Simulation summary

At the PET-OMat-S+D3(BJ) (machine-learned potential) level, a neutral Ga vacancy in wurtzite GaP [P63mc] (under -1.5% of biaxial strain in the (0001) plane, 36-atom cell, P-rich) shows a defect formation energy of 3.49 eV.
At the HSE06@PBE level, the (110) facet of thortveitite-type In₂Ge₂O₇ [C2/m] (film thickness 16.0 Å) shows a valence band maximum below the vacuum level of 8.79 eV.
According to DFT-LDA, the (11-20) surface of InGaNAs [P3m1] (3.5 Å film) has a calculated Eg (direct) of 1.217 eV.
According to r2SCAN meta-GGA, VHfTi₂Ge₄Si₄ [C222] has a formation energy per atom of -0.37 eV per atom.